Simulation summary

Task: estimate the r²SCAN result for BaMg₈Hg₁₅Cd₈S₃₂(102) surface in I-4.
Answer: specific surface energy 0.39 J/m2

As measured, Ba3AlSb3 (Cmce) has a density of 4.998 g/cm³ (orthorhombic, X-ray density).
Task: estimate the r2SCAN+rVV10 result for Ba3AlSb3 in Cmce.
Answer: density 4.96 g/cm^3, formation energy with respect to competing phases -29 meV atom⁻¹ and cohesive energy of the solid 3.82 eV/atom